First-principles data

[optB88-vdW//rev-vdW-DF2] dissociation of adsorbed CH3CH2OH into adsorbed CH3CH2O and H on Ru(0001) with 1.3 preadsorbed ethylbenzene molecules per nm², 1.59 nm² cell, PhEt: ethylbenzene (remark: not checked against measurements): surface reaction energy ΔE, each adsorbate in its own cell = -0.62 eV